Calculations on MgMn6P4 (magnesium manganese phosphide) (P-6m2) with r²SCAN yield a bulk modulus of 117 GPa.
With r²SCAN, we obtain for Sc12Co6Ga intermetallic (Im-3) a volume per atom of 18.7 Å3/atom.
With the RPA on the bulk modulus (on r2SCAN's orbitals), we obtain for La2CCl (R-3m) a random phase approximation (RPA) bulk modulus B of 71.1 GPa.
With AFQMC on cohesion (with the RPA's size correction), we obtain for Sn3S4 (tin sulfide) (C2/m) a cohesive energy from auxiliary-field quantum Monte Carlo of 3.642 eV atom⁻¹ and a proportion of the cohesion energy arising from correlation effects of 56 %.
With r²SCAN, we obtain for BaCa2P2 (barium calcium phosphide) (P-3m1) a formation energy from the elements of -1.36 eV atom⁻¹.
Calculations on Cr2TiO5 (Cmcm) with r²SCAN yield a volume per atom of 11.0 Å3/atom.
Calculations on Sc2OTe2 (C2/m) with HSE06 yield a computed smallest direct gap of 1.64 eV.
With r²SCAN, we obtain for A-type scandium sesquioxide a net magnetic moment μ of 0.00 Bohr magnetons per atom.
Calculations on FeS2Cl5 (P1) with HSE06 yield a computed smallest direct gap of 3.06 eV.
Calculations on Sr2FeH6 (strontium iron hydride) (Fm-3m) with HSE06 yield a computed band gap of 3.73 eV.
Calculations on the (0001) surface plane of CaZnSn intermetallic (P63/mmc) with r²SCAN yield an E_vac − EF of 1.96 eV.
Calculations on Mn2FeTaO6 (manganese iron tantalum oxide) (R3) with r2SCAN+U yield a density of 6.59 g/cm3 and an energy relative to competing phases of 29 meV/atom.
With r²SCAN, we obtain for KTl2ScF6 (potassium thallium scandium fluoride) (Fm-3m) a density of 5.53 g/cm3, an energy relative to competing phases of 21 meV/atom and an energy of cohesion of 4.52 eV atom⁻¹.
Calculations on Ag2Au3 intermetallic (P4/m) with PBEsol yield a volume per atom of 16.8 Å3/atom.
With r2SCAN+U, we obtain for Mg2VO3 (magnesium vanadium oxide) (Immm) a density of 4.27 g/cm3 and an energy relative to competing phases of 5 meV/atom.
Calculations on LiIr2O6 (lithium iridium oxide) (P321) with PBEsol+DMFT at 600 K yield a smaller of the magnetic-ion shares of the valence and conduction band edge states in DMFT, taken as 0 when no gap exists or a wide band sets it of 0.00 %.
With diffusion Monte Carlo on cohesion (with LDA's fixed nodes), we obtain for CdI2-type silicon(IV) sulfide (P-3m1) an E_coh (DMC) of 4.11 eV atom⁻¹. Measurements on SiS2 (Ibam) find a cohesive energy of 4.21 eV per atom (heats of formation).
Calculations on La2MgO4 (Cmce) with HSE06 yield a volume per atom of 13.7 Å3/atom.
Calculations on beta-GaCo with r²SCAN yield a bulk modulus of 186 GPa.
With r²SCAN, we obtain for the (111) surface of MnNiRhIn (F-43m) a surface energy of 1.81 J/m2.
With r²SCAN, we obtain for Zr3Pd4Sb4 (P-43m) a net magnetic moment μ of 0.00 Bohr magnetons per atom.
With r²SCAN, we obtain for LiY2TlO (P4/mmm) a density of 6.93 g/cm3, an energy relative to competing phases of -18 meV/atom, an energy of cohesion of 4.51 eV atom⁻¹ and a Fermi-level density of states of 0.20 per eV per atom.
Calculations on D022 vanadium trialuminide (I4/mmm) with r²SCAN yield a bulk modulus of 132 GPa.
With r²SCAN, we obtain for Ba2InRuO6 (barium indium ruthenium oxide) (P-3m1) (remark: the magnetic order is undecided) a max. atomic moment of 1.59 Bohr magnetons, a saturation magnetic polarisation Js of 0.00 T and an energy of the lowest non-ferromagnetic order relative to the ferromagnetic state of -22 meV per magnetic atom.